DFT results

Task: estimate the HISS result for Sr2S3 in P-1.
Answer: electron effective mass 0.43 m₀